Calculated properties

1. HfZrN [Pm]: optB88-vdW density of states within about 0.4 eV of the Fermi level 0.483 states/eV per atom
2. W5Ge3 [P63/mcm], +2.25% isotropic strain within the (0001) plane: DFT (PBEsol) density of states within about 0.4 eV of the Fermi level 0.724 states/eV per atom, energy relative to the unstrained cell 22.04 meV/atom, mean in-plane stress, positive in tension 9.483 GPa